First-principles data

monoclinic hafnium oxide, carbon-on-oxygen substitution next to a tin-on-hafnium substitution, charge +1, spin 1/2, on the O site with 3 Hf at a mean 2.08 Å, about C1 symmetry, nucleus: O with 4 Hf at 2.11 to 2.25 Å, 2.7 Å from the atom with the most spin
functional: PBEsol on HSE06 geometries
remark: this charge is never the stable one
¹⁷O isotropic hyperfine coupling constant: -8.43 MHz
uniaxial hyperfine constant b of the oxygen-17 nucleus (A∥ = a + 2b): -3.20 MHz
oxygen-17 quadrupole coupling constant (QCC): -0.75 MHz
spin density integrated over the atom's Voronoi cell: 0.023 electrons